Compound  Symmetry  Method  Conduction-band effective mass [m₀]
CuIn5S4Se4  P-42m  r2SCAN meta-GGA  0.15
KCdSbCl6  P312  HSE06 hybrid DFT  1.07
Na2SrPbBr6  R3  DFT-LDA  1.06
CsRbCaF4  I4mm  HLE17  0.57